Relaxed structures from a DFT study of the reaction C2H2N3* + H2 → triazole + H* at a full inhibitor layer of 1,2,4-triazole (bound by triazole → C2H2N3* + ½ H2; 5.4 per nm²) on bare Cu(111)

They can include metastable forms and reference structures, such as a clean host or a free molecule. Learned potentials proposed many of the starting structures, and made any amorphous part.

A slab (C16Cu108H18N24), relaxed in r2SCAN+rVV10 with the first 54 atoms held:
166
Lattice="13.0813 0 0 -6.5407 11.3288 0 0 0 25" pbc="T T F"
Cu 2.907 0 6
Cu 7.267 0 6
Cu 11.628 0 6
Cu 0.727 1.259 6
Cu 5.087 1.259 6
Cu 9.448 1.259 6
Cu -1.454 2.518 6
Cu 2.907 2.518 6
Cu 7.267 2.518 6
Cu 0.727 3.776 6
Cu 5.087 3.776 6
Cu 9.448 3.776 6
Cu -1.454 5.035 6
Cu 2.907 5.035 6
Cu 7.267 5.035 6
Cu -3.634 6.294 6
Cu 0.727 6.294 6
Cu 5.087 6.294 6
Cu -1.454 7.553 6
Cu 2.907 7.553 6
Cu 7.267 7.553 6
Cu -3.634 8.811 6
Cu 0.727 8.811 6
Cu 5.087 8.811 6
Cu -5.814 10.07 6
Cu -1.453 10.07 6
Cu 2.907 10.07 6
Cu 1.454 0 8.056
Cu 5.814 0 8.056
Cu 10.174 0 8.056
Cu -0.727 1.259 8.056
Cu 3.634 1.259 8.056
Cu 7.994 1.259 8.056
Cu 1.454 2.518 8.056
Cu 5.814 2.518 8.056
Cu 10.174 2.518 8.056
Cu -0.727 3.776 8.056
Cu 3.634 3.776 8.056
Cu 7.994 3.776 8.056
Cu -2.907 5.035 8.056
Cu 1.454 5.035 8.056
Cu 5.814 5.035 8.056
Cu -0.727 6.294 8.056
Cu 3.634 6.294 8.056
Cu 7.994 6.294 8.056
Cu -2.907 7.553 8.056
Cu 1.454 7.553 8.056
Cu 5.814 7.553 8.056
Cu -5.087 8.811 8.056
Cu -0.727 8.811 8.056
Cu 3.634 8.811 8.056
Cu -2.907 10.07 8.056
Cu 1.454 10.07 8.056
Cu 5.814 10.07 8.056
Cu 2.157 1.246 10.114
Cu 6.538 1.261 10.073
Cu 10.895 1.258 10.142
Cu -0.014 2.504 10.139
Cu 4.346 2.519 10.101
Cu 2.171 3.73 10.107
Cu 6.53 3.747 10.15
Cu 0.003 5.006 10.107
Cu 4.36 5.012 10.072
Cu 8.722 5.017 10.13
Cu -2.194 6.275 10.094
Cu 2.164 6.276 10.094
Cu 6.559 6.274 10.1
Cu 0.004 7.552 10.093
Cu 4.33 7.557 10.107
Cu -2.212 8.822 10.108
Cu 2.16 8.784 10.106
Cu 6.518 8.752 10.098
Cu -4.371 10.029 10.065
Cu -0.017 10.043 10.136
Cu 4.373 10.062 10.121
Cu -2.178 11.305 10.076
Cu 2.182 11.327 10.071
Cu 6.525 11.308 10.06
Cu 8.719 2.51 10.156
Cu -2.181 3.779 10.157
Cu 8.708 7.537 10.186
Cu 5.071 1.231 12.045
Cu 5.076 6.273 12.038
Cu -1.461 7.618 12.028
Cu 7.274 9.993 12.012
Cu -3.655 11.26 12.044
Cu 7.263 0.007 12.056
Cu 0.731 1.142 12.146
Cu 2.91 4.999 12.056
Cu 7.246 5.002 12.132
Cu 0.705 6.346 12.11
Cu 2.896 10.049 12.054
Cu 9.498 1.175 12.169
Cu 2.898 2.36 12.19
Cu 7.185 2.491 12.195
Cu -1.473 2.595 12.183
Cu 0.817 3.677 12.167
Cu 9.426 3.728 12.188
Cu 5.049 3.818 12.184
Cu -1.403 5.102 12.168
Cu -3.6 6.327 12.178
Cu 2.93 7.461 12.163
Cu 7.244 7.474 12.248
Cu -3.684 8.798 12.227
Cu 5.036 8.822 12.172
Cu 0.708 8.876 12.222
Cu -1.427 10.117 12.223
Cu 5.125 11.263 12.16
N 12.566 0.762 13.823
N -0.2 5.495 13.805
N 8.777 1.147 13.995
N 7.555 1.781 14.022
N 11.931 1.974 14.037
N 3.57 2.525 14.045
N 0.72 4.471 13.985
N 9.64 5.725 14.032
N 2.308 7.595 14.013
N 5.579 8.659 14.048
N 4.413 3.613 14.07
N 9.558 4.354 14.053
H 7.143 4.518 14.107
H 6.936 5.251 14.082
N 6.552 7.689 14.139
N 1.366 8.604 14.068
N -3.275 9.351 14.084
N -2.054 9.99 14.095
C 0.002 0.415 15.02
C -0.365 6.044 15.026
C 8.951 0.646 15.219
H -1.006 6.895 15.19
H -5.977 10.834 15.159
C 7.095 1.614 15.266
C -0.967 2.245 15.322
C 3.358 2.198 15.323
C 9.443 4.024 15.342
C 1.017 4.492 15.28
C -3.486 6.109 15.308
C 2.67 7.369 15.277
C 5.167 8.884 15.295
C -3.774 9.52 15.313
C -1.921 10.484 15.328
C 4.615 3.877 15.363
C 6.627 7.395 15.443
C 1.257 8.909 15.365
H 9.842 0.107 15.504
H 3.395 6.617 15.548
H 4.391 9.592 15.536
H 2.731 1.372 15.625
H 6.153 2.017 15.604
H -3.415 7.141 15.606
H -4.726 9.11 15.617
H -1.057 11.05 15.641
H 9.347 3.007 15.684
H 1.703 3.802 15.742
H 5.238 4.689 15.707
H 0.597 9.676 15.733
H -1.337 3.141 15.794
H 7.301 6.655 15.846
N 7.933 0.918 16.042
N -0.258 1.301 15.969
N 0.357 5.445 15.959
N 2.05 8.171 16.145
N -2.962 10.208 16.12
N 3.988 3.017 16.175
N 9.468 5.085 16.156
N 5.793 8.123 16.196

A slab (C16Cu108H18N24), relaxed in r2SCAN+rVV10 with the first 54 atoms held:
166
Lattice="13.0813 0 0 -6.5407 11.3288 0 0 0 25" pbc="T T F"
Cu 2.907 0 6
Cu 7.267 0 6
Cu 11.628 0 6
Cu 0.727 1.259 6
Cu 5.087 1.259 6
Cu 9.448 1.259 6
Cu -1.454 2.518 6
Cu 2.907 2.518 6
Cu 7.267 2.518 6
Cu 0.727 3.776 6
Cu 5.087 3.776 6
Cu 9.448 3.776 6
Cu -1.454 5.035 6
Cu 2.907 5.035 6
Cu 7.267 5.035 6
Cu -3.634 6.294 6
Cu 0.727 6.294 6
Cu 5.087 6.294 6
Cu -1.454 7.553 6
Cu 2.907 7.553 6
Cu 7.267 7.553 6
Cu -3.634 8.811 6
Cu 0.727 8.811 6
Cu 5.087 8.811 6
Cu -5.814 10.07 6
Cu -1.453 10.07 6
Cu 2.907 10.07 6
Cu 1.454 0 8.056
Cu 5.814 0 8.056
Cu 10.174 0 8.056
Cu -0.727 1.259 8.056
Cu 3.634 1.259 8.056
Cu 7.994 1.259 8.056
Cu 1.454 2.518 8.056
Cu 5.814 2.518 8.056
Cu 10.174 2.518 8.056
Cu -0.727 3.776 8.056
Cu 3.634 3.776 8.056
Cu 7.994 3.776 8.056
Cu -2.907 5.035 8.056
Cu 1.454 5.035 8.056
Cu 5.814 5.035 8.056
Cu -0.727 6.294 8.056
Cu 3.634 6.294 8.056
Cu 7.994 6.294 8.056
Cu -2.907 7.553 8.056
Cu 1.454 7.553 8.056
Cu 5.814 7.553 8.056
Cu -5.087 8.811 8.056
Cu -0.727 8.811 8.056
Cu 3.634 8.811 8.056
Cu -2.907 10.07 8.056
Cu 1.454 10.07 8.056
Cu 5.814 10.07 8.056
Cu -4.367 10.036 10.046
Cu 8.71 0.004 10.067
Cu 2.147 1.242 10.109
Cu 6.522 1.255 10.073
Cu 10.894 1.265 10.125
Cu -0.024 2.511 10.134
Cu 4.343 2.525 10.096
Cu 8.717 2.51 10.147
Cu 2.165 3.731 10.091
Cu 6.522 3.729 10.136
Cu -0.002 5.027 10.147
Cu 4.388 5.024 10.107
Cu 8.741 5.022 10.098
Cu 2.165 6.266 10.069
Cu 6.546 6.268 10.065
Cu 4.347 7.536 10.124
Cu -2.192 8.801 10.139
Cu 2.158 8.782 10.093
Cu 6.51 8.761 10.084
Cu -0.014 10.042 10.145
Cu 4.37 10.062 10.113
Cu -2.187 11.299 10.082
Cu 6.526 11.319 10.052
Cu 10.894 3.785 10.175
Cu -2.183 6.278 10.155
Cu -0.002 7.534 10.152
Cu 8.716 7.528 10.158
Cu 5.039 1.242 12.049
Cu 2.952 4.976 12.021
Cu 7.268 4.985 12.037
Cu 7.239 9.998 11.995
Cu 2.879 10.064 12.038
Cu -3.688 11.264 12.047
Cu 7.24 0.027 12.072
Cu 9.516 1.189 12.142
Cu 0.822 3.703 12.142
Cu 5.118 6.246 12.143
Cu 2.934 7.484 12.107
Cu 7.225 7.492 12.144
Cu -1.45 7.591 12.141
Cu 5.121 11.286 12.13
Cu 0.719 1.16 12.151
Cu 2.889 2.39 12.151
Cu 7.185 2.493 12.193
Cu -1.495 2.598 12.186
Cu 9.392 3.739 12.199
Cu -1.416 5.092 12.237
Cu -3.651 6.327 12.209
Cu 0.803 6.277 12.181
Cu -3.724 8.805 12.163
Cu 0.705 8.904 12.216
Cu 5.005 8.88 12.191
Cu -1.443 10.132 12.222
Cu 5.092 3.803 12.254
N 12.605 0.78 13.812
N 5.948 7.065 13.834
N 1.914 7.184 13.837
N 7.504 1.508 13.918
N 8.801 1.042 13.969
N 11.856 1.92 14.033
N 3.656 2.314 13.971
N 0.567 4.235 13.995
H -1.865 7.412 13.951
H -1.187 7.769 14.021
N -3.432 9.56 13.969
N 9.142 4.355 14.064
N -0.556 5.03 14.054
N 9.312 5.72 14.096
N 5.334 8.288 14.058
N 1.201 8.351 14.071
N -2.16 10.071 14.097
N 4.503 3.388 14.152
C -0.154 0.321 15.039
C 2.486 6.872 15.018
C 6.962 1.177 15.097
H 3.125 6.009 15.136
C 6.233 6.581 15.056
C 8.932 0.466 15.162
C 3.398 1.837 15.194
C 1.021 4.147 15.244
H 6.733 5.634 15.193
C -3.884 9.395 15.218
H -6.099 10.762 15.178
C 11.79 2.051 15.349
C 8.972 3.984 15.337
C -0.676 5.363 15.348
H 2.746 0.992 15.366
H 5.948 1.423 15.364
C 9.241 6.058 15.386
C 5.299 8.428 15.377
C 1.396 8.626 15.359
H -4.863 8.987 15.432
C -1.947 10.159 15.411
H 9.853 0.007 15.489
C 4.667 3.482 15.473
H 1.893 3.578 15.517
H 8.813 2.962 15.638
H -1.466 5.987 15.726
H -3.729 7.071 15.737
H 11.28 2.869 15.834
H 0.97 9.488 15.847
H -1.027 10.528 15.835
N 7.814 0.535 15.899
H 5.28 4.234 15.945
H 4.859 9.282 15.867
N 12.441 1.074 16.013
N 5.854 7.392 16.036
N 2.19 7.736 15.978
N 0.274 4.831 16.116
N -2.993 9.751 16.144
N 4.003 2.536 16.156
N 9.032 5.011 16.191

A slab (C16Cu108H16N24), relaxed in r2SCAN+rVV10 with the first 54 atoms held:
164
Lattice="13.0813 0 0 -6.5407 11.3288 0 0 0 25" pbc="T T F"
Cu 2.907 0 6
Cu 7.267 0 6
Cu 11.628 0 6
Cu 0.727 1.259 6
Cu 5.087 1.259 6
Cu 9.448 1.259 6
Cu -1.454 2.518 6
Cu 2.907 2.518 6
Cu 7.267 2.518 6
Cu 0.727 3.776 6
Cu 5.087 3.776 6
Cu 9.448 3.776 6
Cu -1.454 5.035 6
Cu 2.907 5.035 6
Cu 7.267 5.035 6
Cu -3.634 6.294 6
Cu 0.727 6.294 6
Cu 5.087 6.294 6
Cu -1.454 7.553 6
Cu 2.907 7.553 6
Cu 7.267 7.553 6
Cu -3.634 8.811 6
Cu 0.727 8.811 6
Cu 5.087 8.811 6
Cu -5.814 10.07 6
Cu -1.453 10.07 6
Cu 2.907 10.07 6
Cu 1.454 0 8.056
Cu 5.814 0 8.056
Cu 10.174 0 8.056
Cu -0.727 1.259 8.056
Cu 3.634 1.259 8.056
Cu 7.994 1.259 8.056
Cu 1.454 2.518 8.056
Cu 5.814 2.518 8.056
Cu 10.174 2.518 8.056
Cu -0.727 3.776 8.056
Cu 3.634 3.776 8.056
Cu 7.994 3.776 8.056
Cu -2.907 5.035 8.056
Cu 1.454 5.035 8.056
Cu 5.814 5.035 8.056
Cu -0.727 6.294 8.056
Cu 3.634 6.294 8.056
Cu 7.994 6.294 8.056
Cu -2.907 7.553 8.056
Cu 1.454 7.553 8.056
Cu 5.814 7.553 8.056
Cu -5.087 8.811 8.056
Cu -0.727 8.811 8.056
Cu 3.634 8.811 8.056
Cu -2.907 10.07 8.056
Cu 1.454 10.07 8.056
Cu 5.814 10.07 8.056
Cu 0.011 0.01 10.062
Cu 6.524 1.243 10.068
Cu 10.896 1.27 10.107
Cu 4.322 2.532 10.1
Cu 8.71 2.486 10.141
Cu 6.53 3.719 10.135
Cu 2.151 3.76 10.103
Cu -0.031 5.026 10.103
Cu 4.389 5.022 10.133
Cu 8.722 5.006 10.097
Cu -2.221 6.26 10.1
Cu 2.182 6.299 10.104
Cu 6.523 6.274 10.091
Cu 0.001 7.529 10.101
Cu 8.718 7.538 10.12
Cu -2.204 8.785 10.068
Cu 2.167 8.779 10.119
Cu 6.522 8.798 10.059
Cu 0.001 10.048 10.098
Cu 4.359 10.042 10.1
Cu -4.345 10.059 10.109
Cu -2.218 11.319 10.073
Cu 2.163 11.313 10.094
Cu 2.175 1.249 10.177
Cu -0.004 2.521 10.16
Cu 10.882 3.751 10.162
Cu 4.353 7.528 10.177
Cu 5.017 1.229 12.022
Cu -1.493 7.541 12.045
Cu -5.801 10.056 12.028
Cu -1.505 10.057 12.039
Cu 5.124 11.306 12.05
Cu 9.547 1.16 12.149
Cu 2.942 5.045 12.051
Cu 7.242 4.993 12.058
Cu -1.586 5.071 12.145
Cu 0.764 6.302 12.124
Cu 7.228 7.558 12.055
Cu 2.905 10.044 12.073
Cu 0.625 11.298 12.114
Cu 2.904 0.012 12.247
Cu 0.731 1.203 12.181
Cu 7.217 2.423 12.195
Cu 2.831 2.545 12.199
Cu -1.47 2.551 12.221
Cu 5.133 3.728 12.206
Cu 9.372 3.676 12.189
Cu 0.718 3.842 12.174
Cu 9.354 6.315 12.186
Cu 2.941 7.546 12.242
Cu -3.654 8.759 12.179
Cu 0.615 8.832 12.166
Cu 5.111 8.888 12.172
Cu 5.107 6.221 12.261
N 0.453 5.213 13.835
N 7.506 1.143 13.854
N 8.863 0.876 13.972
N 0.111 1.271 14.037
N 9.048 4.295 14.037
N -0.924 5.279 13.985
N 8.975 5.671 14.019
N 5.581 8.294 13.973
N 1.113 8.61 14.022
N -3.329 9.304 14.036
N -0.954 2.141 14.093
N 3.308 2.958 14.076
N 4.643 3.3 14.066
N 5.45 6.93 14.105
N 2.378 8.056 14.074
N -3.418 10.676 14.121
C 6.989 0.854 15.065
C 0.949 5.299 15.086
C 9.037 0.443 15.218
C 8.556 6.026 15.237
C 5.893 8.755 15.187
C -2.759 8.905 15.175
C 0.304 0.852 15.29
H 5.938 0.958 15.282
C 4.997 3.406 15.348
C 8.67 3.935 15.266
H 2.008 5.298 15.287
C -1.132 5.386 15.29
C 0.747 8.813 15.291
C -2.901 10.985 15.315
C 11.777 2.188 15.378
C 2.962 2.911 15.364
C 5.694 6.682 15.395
H -2.53 7.87 15.379
C 2.664 7.977 15.378
H 6.032 9.806 15.388
H 8.388 7.052 15.522
H 10 0.141 15.605
H 1.091 0.164 15.554
H 8.625 2.907 15.59
H -0.196 9.256 15.57
H 3.689 0.668 15.689
H 1.96 2.681 15.694
H 10.969 2.804 15.739
H 6.006 3.637 15.656
H -2.117 5.445 15.727
H 5.658 5.696 15.822
H 3.585 7.571 15.757
N 7.9 0.436 15.933
N 8.364 4.978 16.046
N 0.003 5.398 16.009
N -2.488 9.917 16.004
N 5.973 7.786 16.1
N -0.553 1.4 16.157
N 3.982 3.177 16.189
N 1.686 8.434 16.16

A slab (C14Cu108H15N21), relaxed in r2SCAN+rVV10 with the first 54 atoms held:
158
Lattice="13.0813 0 0 -6.5407 11.3288 0 0 0 25" pbc="T T F"
Cu 2.907 0 6
Cu 7.267 0 6
Cu 11.628 0 6
Cu 0.727 1.259 6
Cu 5.087 1.259 6
Cu 9.448 1.259 6
Cu -1.454 2.518 6
Cu 2.907 2.518 6
Cu 7.267 2.518 6
Cu 0.727 3.776 6
Cu 5.087 3.776 6
Cu 9.448 3.776 6
Cu -1.454 5.035 6
Cu 2.907 5.035 6
Cu 7.267 5.035 6
Cu -3.634 6.294 6
Cu 0.727 6.294 6
Cu 5.087 6.294 6
Cu -1.454 7.553 6
Cu 2.907 7.553 6
Cu 7.267 7.553 6
Cu -3.634 8.811 6
Cu 0.727 8.811 6
Cu 5.087 8.811 6
Cu -5.814 10.07 6
Cu -1.453 10.07 6
Cu 2.907 10.07 6
Cu 1.454 0 8.056
Cu 5.814 0 8.056
Cu 10.174 0 8.056
Cu -0.727 1.259 8.056
Cu 3.634 1.259 8.056
Cu 7.994 1.259 8.056
Cu 1.454 2.518 8.056
Cu 5.814 2.518 8.056
Cu 10.174 2.518 8.056
Cu -0.727 3.776 8.056
Cu 3.634 3.776 8.056
Cu 7.994 3.776 8.056
Cu -2.907 5.035 8.056
Cu 1.454 5.035 8.056
Cu 5.814 5.035 8.056
Cu -0.727 6.294 8.056
Cu 3.634 6.294 8.056
Cu 7.994 6.294 8.056
Cu -2.907 7.553 8.056
Cu 1.454 7.553 8.056
Cu 5.814 7.553 8.056
Cu -5.087 8.811 8.056
Cu -0.727 8.811 8.056
Cu 3.634 8.811 8.056
Cu -2.907 10.07 8.056
Cu 1.454 10.07 8.056
Cu 5.814 10.07 8.056
Cu -4.372 10.054 10.042
Cu 8.706 0.005 10.094
Cu 2.157 1.257 10.117
Cu 6.529 1.254 10.075
Cu 10.903 1.26 10.125
Cu -0.012 2.514 10.139
Cu 4.344 2.532 10.107
Cu 2.17 3.742 10.106
Cu 6.528 3.731 10.144
Cu -0.012 5.015 10.111
Cu 4.393 5.027 10.133
Cu 8.731 5.018 10.104
Cu -2.197 6.27 10.116
Cu 2.176 6.276 10.091
Cu 6.539 6.292 10.108
Cu -0.003 7.541 10.095
Cu 8.709 7.518 10.102
Cu -2.215 8.795 10.081
Cu 2.163 8.775 10.116
Cu 6.501 8.783 10.088
Cu 0.011 10.053 10.113
Cu 4.361 10.067 10.118
Cu -2.191 11.317 10.052
Cu 6.543 11.299 10.078
Cu 8.722 2.506 10.156
Cu 10.888 3.776 10.17
Cu 4.336 7.53 10.156
Cu 5.022 1.198 12.04
Cu 0.75 1.167 12.14
Cu 2.943 5.01 12.053
Cu 7.27 4.993 12.061
Cu 0.723 6.308 12.093
Cu -1.49 7.607 12.072
Cu -5.761 9.996 12.083
Cu -1.526 10.064 12.088
Cu 2.864 10.056 12.056
Cu -3.636 11.273 12.072
Cu 0.626 11.32 12.125
Cu 5.154 11.275 12.138
Cu 9.548 1.18 12.153
Cu 2.886 2.424 12.181
Cu 7.204 2.456 12.199
Cu -1.479 2.614 12.182
Cu 0.809 3.749 12.161
Cu 9.387 3.719 12.216
Cu -1.462 5.122 12.192
Cu 5.141 6.245 12.209
Cu -3.65 6.344 12.181
Cu 2.899 7.48 12.2
Cu 7.268 7.54 12.159
Cu -3.637 8.816 12.167
Cu 0.628 8.868 12.196
Cu 5.016 8.87 12.164
Cu 5.113 3.768 12.251
H -5.058 8.802 13.112
N -0.438 0.797 13.803
N 7.497 1.177 13.845
N 8.861 0.978 13.99
N 11.925 1.959 14.021
N 3.514 2.489 14.037
N 0.572 4.469 13.977
N -0.601 5.2 13.975
N 9.198 5.751 14.032
N 5.581 7.009 13.994
N 2.144 7.569 14.023
N 5.195 8.331 14.034
N 1.092 8.465 14.039
N 4.606 3.323 14.134
N 9.15 4.377 14.069
C -0.005 0.408 15.021
C 6.965 0.866 15.046
C 9.029 0.565 15.241
H 5.904 0.914 15.241
C 1.006 4.493 15.238
C -0.766 5.607 15.241
H -5.945 10.849 15.156
C 3.304 2.014 15.267
C -1.105 2.167 15.328
C 8.889 4.067 15.343
C 8.966 6.16 15.28
C 5.915 6.7 15.254
C 2.45 7.364 15.308
C 0.859 8.723 15.326
C 5.306 8.699 15.307
C 4.958 3.289 15.422
H 2.494 1.34 15.5
H 6.292 5.733 15.535
H -1.605 6.21 15.55
H 1.913 4.004 15.554
H 3.24 6.696 15.617
H -4.151 7.205 15.551
H 9.999 0.328 15.654
H 8.786 3.05 15.69
H 0.083 9.397 15.653
H 5.035 9.682 15.657
H -1.573 3.015 15.805
H 5.814 3.813 15.815
N 7.879 0.498 15.934
N -0.402 1.223 15.988
N 8.772 5.144 16.128
N 0.2 5.178 16.054
N 5.758 7.718 16.099
N 1.685 8.066 16.144
N 4.173 2.495 16.161

A slab (C14Cu108H15N21), relaxed in r2SCAN+rVV10 with the first 54 atoms held:
158
Lattice="13.0813 0 0 -6.5407 11.3288 0 0 0 25" pbc="T T F"
Cu 2.907 0 6
Cu 7.267 0 6
Cu 11.628 0 6
Cu 0.727 1.259 6
Cu 5.087 1.259 6
Cu 9.448 1.259 6
Cu -1.454 2.518 6
Cu 2.907 2.518 6
Cu 7.267 2.518 6
Cu 0.727 3.776 6
Cu 5.087 3.776 6
Cu 9.448 3.776 6
Cu -1.454 5.035 6
Cu 2.907 5.035 6
Cu 7.267 5.035 6
Cu -3.634 6.294 6
Cu 0.727 6.294 6
Cu 5.087 6.294 6
Cu -1.454 7.552 6
Cu 2.907 7.552 6
Cu 7.267 7.552 6
Cu -3.634 8.811 6
Cu 0.727 8.811 6
Cu 5.087 8.811 6
Cu -5.814 10.07 6
Cu -1.454 10.07 6
Cu 2.907 10.07 6
Cu 1.454 0 8.056
Cu 5.814 0 8.056
Cu 10.174 0 8.056
Cu -0.727 1.259 8.056
Cu 3.634 1.259 8.056
Cu 7.994 1.259 8.056
Cu 1.454 2.518 8.056
Cu 5.814 2.518 8.056
Cu 10.174 2.518 8.056
Cu -0.727 3.776 8.056
Cu 3.634 3.776 8.056
Cu 7.994 3.776 8.056
Cu -2.907 5.035 8.056
Cu 1.454 5.035 8.056
Cu 5.814 5.035 8.056
Cu -0.727 6.294 8.056
Cu 3.634 6.294 8.056
Cu 7.994 6.294 8.056
Cu -2.907 7.552 8.056
Cu 1.454 7.552 8.056
Cu 5.814 7.552 8.056
Cu -5.087 8.811 8.056
Cu -0.727 8.811 8.056
Cu 3.634 8.811 8.056
Cu -2.907 10.07 8.056
Cu 1.454 10.07 8.056
Cu 5.814 10.07 8.056
Cu -4.376 10.049 10.033
Cu 8.704 0.008 10.096
Cu 2.159 1.239 10.132
Cu 6.529 1.253 10.075
Cu 10.9 1.263 10.125
Cu -0.011 2.507 10.133
Cu 4.346 2.528 10.106
Cu 2.177 3.737 10.099
Cu 6.523 3.728 10.141
Cu 0 5.012 10.112
Cu 4.384 5.026 10.128
Cu 8.736 5.022 10.102
Cu -2.188 6.273 10.106
Cu 2.167 6.276 10.099
Cu 6.538 6.274 10.075
Cu 0.005 7.546 10.1
Cu 4.341 7.537 10.144
Cu 8.705 7.532 10.137
Cu -2.207 8.8 10.072
Cu 2.166 8.778 10.117
Cu 6.517 8.78 10.107
Cu 0.014 10.055 10.119
Cu 4.362 10.068 10.121
Cu -2.208 11.313 10.069
Cu 6.537 11.302 10.076
Cu 8.72 2.51 10.159
Cu 10.891 3.784 10.173
Cu 5.019 1.194 12.043
Cu 7.275 4.97 12.044
Cu 7.178 0.005 12.131
Cu 0.727 1.178 12.146
Cu 0.824 3.715 12.145
Cu 2.936 5.003 12.056
Cu 0.706 6.332 12.121
Cu 7.264 7.478 12.147
Cu -1.482 7.625 12.06
Cu -5.763 9.984 12.08
Cu -1.496 10.067 12.093
Cu 2.871 10.064 12.058
Cu -3.652 11.239 12.141
Cu 5.147 11.289 12.144
Cu 9.542 1.194 12.153
Cu 2.895 2.394 12.17
Cu 7.191 2.465 12.198
Cu -1.479 2.627 12.177
Cu 9.394 3.742 12.222
Cu -1.433 5.121 12.187
Cu 5.13 6.249 12.169
Cu -3.62 6.36 12.18
Cu 2.922 7.474 12.182
Cu -3.635 8.814 12.168
Cu 0.654 8.879 12.217
Cu 5.027 8.89 12.17
Cu 5.098 3.785 12.255
H -4.39 10.029 13.14
N 12.571 0.799 13.826
N 6 7.103 13.837
N 7.498 1.257 13.861
N -0.36 5.364 13.887
N 8.854 1.017 13.992
N 11.909 1.997 14.024
N 3.557 2.438 14.018
N 0.678 4.449 13.967
N 9.372 5.783 14.043
N 2.239 7.597 14.021
N 5.441 8.356 14.023
N 4.54 3.393 14.148
N 9.217 4.418 14.086
N 1.23 8.54 14.055
C -0.074 0.427 15.047
C 6.975 1.011 15.08
C -0.493 5.855 15.133
C 6.289 6.658 15.075
C 3.332 1.969 15.249
C 1.072 4.469 15.238
H 6.76 5.702 15.242
H -6.047 10.849 15.198
C 9.031 0.64 15.253
H 5.921 1.107 15.291
C -1.086 2.243 15.323
C 9.306 6.2 15.307
C 2.588 7.405 15.296
C 5.439 8.553 15.334
C 1.065 8.839 15.345
C 9.059 4.121 15.38
H -1.223 6.61 15.378
H 2.597 1.206 15.454
C 4.813 3.436 15.454
H 1.873 3.854 15.615
H 3.353 6.7 15.587
H -3.702 7.243 15.579
H 9.999 0.379 15.656
H 8.904 3.114 15.736
H 0.336 9.556 15.688
H -1.504 3.126 15.782
H 5.033 9.441 15.792
H 5.557 4.089 15.883
N 7.892 0.639 15.967
N -0.415 1.286 15.998
N 0.363 5.319 15.994
N 5.961 7.522 16.025
N 1.894 8.163 16.146
N 4.086 2.57 16.174
N 9.115 5.199 16.173
